formula  space group  case  theory  lowest optical phonon at the zone centre (negative if imaginary) [cm⁻¹]
CdZnSSe  P3m1  using the HgZnSSe cell parameters  PBE+D3(BJ)  38.89
fluorite zirconia  -  under 8 GPa  r2SCAN meta-GGA  274.9